DFT results

crystal; space group; method; remark; total magnetic moment per atom [Bohr magnetons per atom]
Ni4ZnAl2Ge; I4/mmm; DFT (r2SCAN); -; 0.00
LaMgSiPS6; R3; DFT (r2SCAN); -; 0.00
KPdNb3O9; Pnc2; DFT (r2SCAN); -; 0.00
CoBO3; R-3c; DFT (r2SCAN); -; 0.00
MoGaAl; Cmcm; DFT (r2SCAN); -; 0.00
Ba3GeTe5; I4/mcm; r2SCAN+rVV10; -; 0.00
Y6In3O2; I4/mmm; DFT (r2SCAN); -; 0.00
Al2VO4; P4_122; r2SCAN+U; -; 0.00
La2NS; R-3m; DFT (r2SCAN); -; 0.00
ordered ZnGe0.5Si0.5As2; I-4; r2SCANh; -; 0.00
RbGaC9Te2; C2/m; r2SCAN+rVV10; -; 0.00
zinc-blende BP; F-43m; DFT (r2SCAN); -; 0.00
NiS2O7; P2_1/c; r2SCAN+U; -; 0.00
RhZnAl2; P-3m1; DFT (r2SCAN); -; 0.00
LaZr35; P-6m2; DFT (PBEsol); -; 0.00
Ga2O3; Pnma; DFT (r2SCAN); -; 0.00
Nd10SiO4(AsO4)9; I-4; DFT (r2SCAN); "4f moments left out; the magnetic order is undecided"; 0.02
CsTh2Te3; P6_3/mmc; DFT (r2SCAN); -; 0.00
ordered ZnTe0.8S0.2; Imm2; HSEsol; -; 0.00
SnNb2O6; P3; DFT (r2SCAN); -; 0.00
K2Pt2In; Immm; r2SCAN+rVV10; -; 0.00
NdMo6As2S6; R-3; DFT (r2SCAN); 4f moments left out; 0.00
Ni3Te; P6_3/mmc; r2SCAN+rVV10; the magnetic order is undecided; 0.20
Ti4(CN2)N4; Immm; DFT (r2SCAN); the magnetic order is undecided; 0.06
BiAlWO6; P31c; DFT (r2SCAN); -; 0.00
Mo3Te3I; R-3; DFT (r2SCAN); -; 0.00
Zn8Te2Se5S; P3m1; DFT (r2SCAN); -; 0.00
CrFeCo2; Ama2; DFT (r2SCAN); -; 0.54
In3SbS6; P2_1/m; r2SCAN+rVV10; -; 0.00
Ca3SbN; P6_3/mmc; DFT (r2SCAN); -; 0.00
Mg4CrZn5Sn6As16; P-4; r2SCAN+rVV10; -; 0.00
Co2CrN3; Imm2; DFT (r2SCAN); -; 0.00